Calculated properties

compound, symmetry, system, functional, result
rhombohedral Fe2CoNi, R-3m, -, EAM (force field), frequency of the lowest Γ-point optical mode (negative values denote imaginary frequencies) 80.67 cm^-1
monoclinic ordered Ge0.5Si4.5C2, Cm, -, GFN1-xTB (tight binding), average volume per atom 15 Å3/atom
MnFeNi6, Cmmm, +1.5% biaxial strain in the (001) plane, r²SCAN+rVV10, net magnetic moment μ 1.4 μ_B/atom
orthorhombic HfZrN, Cmmm, under uniaxial strain of +2% in the [010] direction, PET-OMat-S (machine-learned potential), "E_strain 4.333 meV per atom; uniaxial stress (+ tensile, − compressive) 4.401 GPa"